Calculated properties

| Compound | System | Theory | Remark | Zn 2p3/2 core-level binding energy (CLBE, from the surface's pre-adsorption vacuum level, aligned to one measured peak) [eV] |
|---|---|---|---|---|
| hydroxylated wurtzite ZnO(10-10) with 3.0 terminal OH, 3.0 bridging OH and 3.0 H2O per nm² | Zn atom (in C2H5Zn; bonded to C, and to 2 O of the surface) of the adsorbed product of the step O-H* + ZnEt2 → O-ZnEt* + C2H6, adsorbed at an areal density of 0.75/nm² | PBEsol ΔSCF on r2SCAN+rVV10 geometries | its lab check passed, but had no case like this; its calibration, in a metal, may not carry over; the product may have lower forms | 1026.55 |